When H/Mo(110) adlayer system with atomic H (A = 1.12 nm²) is calculated with r2SCAN+rVV10//rev-vdW-DF2, the mean reaction energy per adsorbate for forming the adlayer from H2(g), at 0.9 nm⁻² is -0.81 eV, the mean reaction energy per adsorbate for forming the adlayer from H2(g), at 2.7 nm⁻² is -0.84 eV, the mean reaction energy per adsorbate for forming the adlayer from H2(g), at 5.3 nm⁻² is -0.83 eV, the mean reaction energy per adsorbate for forming the adlayer from H2(g), at 8.0 nm⁻² is -0.85 eV, the mean reaction energy per adsorbate for forming the adlayer from H2(g), at 10.7 nm⁻² is -0.84 eV and the mean reaction energy per adsorbate for forming the adlayer from H2(g), at 14.3 nm⁻² is -0.83 eV.
We ran ωB97M-V//r2SCAN+rVV10 on Ti(OMe)4 adsorbed on hydroxylated monoclinic HfO2(-111), with 2.3 terminal OH and 2.3 bridging OH per nm² (coverage 0.76 per nm², intact) (remark: not checked against measurements; counts from the monomer, though the vapour can be largely dimers; a bond of the surface opens) and found that its energy of adsorption, negative when adsorption is favorable is -3.92 eV.
When a regular Al-O bond near the interface of Al2O3 on Al0.25Ga0.75N(0001) (1.6 Å into the amorphous Al2O3 from interface 1, the Ga face, (0001), of Al0.25Ga0.75N against Al2O3, total charge 0, reaction: Al-O + H2 → Al-H + H-O) is calculated with r²SCAN (remark: one path at one site in one model; the end is hardly a minimum; not checked against measurements), the final-state energy, EFS, with the bare neutral site and H2 in the gas phase as the energy zero is 2.12 eV.
We ran RPBE//rev-vdW-DF2 on decomposition of surface-bound Ti(CH3NCH2) to Ti* and CH3NCH2* on N/Ti-terminated TiN (100) and found that its reaction barrier measured from the adsorbed reactant is 2.02 eV.